DFT results

Compound	System	Method	Remark	Result
thermal ALD of Ir on Ir(211) from IrCp(CO)2, then O3, then H2	doses: 10 Pa for 2 s then 100 Pa for 10 s then 100 Pa for 10 s, with 5 s purges	a mean-field microkinetic model on rev-vdW-DF2 (worse than guessing on published processes)	this model missed its lab check; every site acts as a step edge in the model; the precursor already loosens a ligand as it lands; the model has no sink for the precursor's carbon, so any that stays limits growth; by-products leave only because the model's crowding weakens their binding; self-limited growth	net Ir growth per cycle (200 °C) 1.9 atoms/nm²; net Ir growth per cycle (300 °C) 13 atoms/nm²
4H-SiC(0001) slab with one OH adsorbed on each top-layer Si atom	etch step (*C)3Si(OH) + HBr(g) → (*C)3SiBr + H2O(g) (HBr replacing OH), 0.98 nm² surface cell	r2SCAN+rVV10	on the hexagonally stacked one of this polytype's two terraces; the saddle covers only a later part of the step; the saddle may be that of another motion	change in the cell's outward dipole (at the transition state, from the surface before the step) -1.00 e Å
gas-phase reaction SiF3(OSiMe3) → SiF3 + OSiMe3	-	PBE0-D3(BJ)	not checked against measurements	bond dissociation enthalpy at 298 K 582.2 kJ/mol; reaction entropy at 298 K and 1 bar 174 J/(mol K)
amorphous InGaZnO4 with 6.9 OH per nm²	etch step *Ga + *OH + HCl(g) + H2O(g) → *Ga-Cl + H2O(g) + H2O(g) (HCl turning OH into H2O, with H2O as the proton's relay, with its Cl going to Ga), 1.16 nm² cell	HSE06-D3(BJ)//r2SCAN+rVV10	not checked against measurements; one patch of a glass that a learned potential made; the surface is metastable, as it has a lower form	co-adsorption energy of both molecules before reaction (negative if bound) -1.11 eV; reaction energy (from the separated reactants to the separated products) -0.85 eV; reaction energy (from the separated reactants to the separated products, at the best site found) -0.90 eV; reaction energy (from the separated reactants to the adsorbed products, before desorption) -1.87 eV; desorption energy of both gaseous products 1.02 eV
amorphous HfO2 surface with an OH density of 6.7 nm⁻²	reaction O-H* + Hf(MeCp)2Me2 → O-Hf(MeCp)Me2* + MeCpH (Hf(MeCp)2Me2 = dimethylbis(methylcyclopentadienyl)hafnium) at a full inhibitor layer of aniline (bound by aniline + OH* → C6H6N* + H2O; 4.2 per nm²), 1.19 nm² supercell	ωB97M-V//r2SCAN+rVV10	not checked against measurements; from a constrained structure, not a true saddle; one patch of a glass that a learned potential made	transition-state energy (relative to the separated reactants) 5.89 eV; shift of the transition-state energy by the inhibitor (inhibited less uninhibited surface, each at its best site) 5.80 eV
Ni(tmeda)Cl2 + AlH2 → Ni(tmeda)Cl + AlH2Cl with each species adsorbed on Al/Ni-terminated NiAl(110)	tmeda: tetramethylethylenediamine	rev-vdW-DF2	the saddle is only one stage's, and another may be higher; DFT didn't follow the whole path	Ni-Cl distance in the transition state (breaking bond) 2.38 Å; Cl-Al distance in the transition state (forming bond) 2.82 Å; magnitude of the transition state's imaginary frequency (rigid slab) 51 cm-1; net Bader charge on the adsorbate in the transition state -0.39 e; zero-point correction to the forward barrier 0.01 eV
otherwise Cl-terminated Si(001)-(2×1)	reaction SiCl4(g) → SiCl3* + Cl* (dissociative adsorption) at the two atoms of one dimer (bare Si and bare Si), 2.36 nm² supercell	transition-state theory on RPBE//r2SCAN+rVV10	r2SCAN+rVV10 missed its lab check on barriers	log10 of the rate of crossing the barrier in s⁻¹ (from the gas at 1 Torr, per free site, 400 °C) -7.6; log10 of the rate of crossing the barrier in s⁻¹ (from the gas at 1 Torr, per free site, 600 °C) -5.5; log10 of the rate of crossing the barrier in s⁻¹ (from the gas at 1 Torr, per free site, 800 °C) -4.1; log10 of the rate of crossing the barrier in s⁻¹ (from the gas at 1 Torr, per free site, 1000 °C) -3.1
gaseous AlF3(py)	py: pyridine	PBE0-D3(BJ)	-	Al-F distance (centre to ligand) 1.657 Å; Al-N distance (centre to ligand) 1.969 Å; intrinsic atomic orbital charge on the central Al 1.62 e; Bader charge on the central Al 2.57 e